crystal  case  theory  remark  electron affinity χ [eV]
tungsten molybdenum telluride (WMoTe4)  atomically thin sheet  HSE06@PBE  -  3.21
Mg2SnSe6S  atomically thin sheet  DFT-PBE  doubtful  4.53
calcium chloride (CaCl2)  atomically thin sheet, in-plane strain: -1.2%, biaxial  revPBE+D3(BJ)  -  2.38
platinum selenide (PtSe2)  atomically thin sheet  DFT-PBE  -  4.37
LiAlI4  sheet  DFT (LDA)  -  4.53
tin hafnium oxide (SnHfO3)  atomically thin sheet  HSE06@PBE  -  1.53
lead oxide (PbO)  atomically thin sheet, at the lattice parameters of SnO  DFT-PBE  -  1.87
lead iodide (PbI2)  atomically thin sheet  DFT-PBEsol  -  3.87
PtMoSe3Te  atomically thin sheet  r²SCAN+SOC  doubtful  5.28
InSbSeTe2  atomically thin sheet  DFT-HSE06  -  4.73
cobalt chloride (CoCl2)  atomically thin sheet, uniaxially strained by +4% along a shortest lattice vector  DFT-r2SCAN  -  5.44
Ge2Bi3SbTe8  atomically thin sheet, in-plane strain: -3%, biaxial  DFT-PBE  -  3.73
BiTeCl  atomically thin sheet  SCAN  doubtful  4.08
Zn2NBr  atomically thin sheet, in-plane strain: +1%, biaxial  HSE06@PBE  doubtful  3.54
Bi2SeTe2  atomically thin sheet, +2% in-plane uniaxial strain perpendicular to the shortest lattice vector, other dimensions fixed  DFT-PBE  doubtful  5.04
zinc aluminum selenide (ZnAl2Se4)  atomically thin sheet, at the lattice parameters of ZnAl2S4  DFT-PBE  -  3.41